{"formula": "AuS2Cl", "sg": "C222_1, orthorhombic", "xc": "DFT-LDA", "atomic volume [Å^3/atom]": 23.0}
{"formula": "Y5FeAg4", "sg": "P4/mmm", "xc": "DFT (PBEsol)", "D_calc [g/cm³]": 7.018, "average nearest-neighbor distance ⟨d_NN⟩ [Å]": 3.042, "unit-cell parameter a [Å]": 3.483, "unit-cell parameter c [Å]": 18.18, "mean distance between the Y site and its first-shell neighbors [Å]": 3.249}
{"formula": "CdZnTe2 (cadmium zinc telluride)", "sg": "Aem2, orthorhombic", "xc": "DFT (PBEsol)", "formation enthalpy [eV atom⁻¹]": -0.38}
{"formula": "Cu2InBi", "sg": "Pmm2", "xc": "DFT (PBEsol)", "formation enthalpy [eV atom⁻¹]": 0.25}
{"formula": "Heusler MnCo2Si", "sg": "Fm-3m", "case": "+2% biaxial strain in the (111) plane", "xc": "MS-PBEl", "electronic DOS in a window of about ±0.2 eV centered on the Fermi energy [states/eV per atom]": 0.316, "mean Fermi speed [10⁵ m/s]": 4.954, "electron spin polarization in an energy window around E_F [%]": 99.90, "maximum local spin moment [μB]": 3.080, "experiment": "unstrained MnCo2Si (Heusler, Fm-3m): ordered moment = 3.57 μB (for Mn)"}
{"formula": "intermetallic Co3GaAl2In", "sg": "C2/m, monoclinic", "xc": "DFT (PBEsol)", "net spin moment [μB per atom]": 0.12}
{"formula": "Sn2Zn2SeTe3", "sg": "R-3m, rhombohedral", "xc": "DFT (PBEsol)", "electronic DOS in a window of about ±0.2 eV centered on the Fermi energy [states/eV per atom]": 0.251}
{"formula": "intermetallic MnFe5Cd4", "sg": "P4/mmm, tetragonal", "case": "lattice parameters set to MnFe5Ga4 values", "xc": "r2SCAN meta-GGA", "calculated VBM–CBM gap [eV]": 0.00}
{"formula": "VWO5", "sg": "C2/c", "xc": "MACE-MPA-0 (machine-learned potential)", "remark": "doubtful: it relaxed to a cell whose proportions differ from the given one's by over 8%; without LO-TO splitting", "top zone-centre optical mode [1/cm]": 741}
{"formula": "LaZnGeI", "sg": "R-3m", "case": "+2.4% biaxial strain in the (0001) plane", "xc": "PET-OMat-S+D3(BJ) (machine-learned potential)", "atomic volume [Å^3/atom]": 29.4}
{"formula": "CIN", "sg": "Pmmn, orthorhombic", "xc": "rVV10", "calculated E_g (direct) [eV]": 4.114}
{"formula": "intermetallic HfTiMoCo", "sg": "P4mm, tetragonal", "xc": "DFT (PBEsol)", "remark": "doubtful", "net spin moment [μB per atom]": 0.08}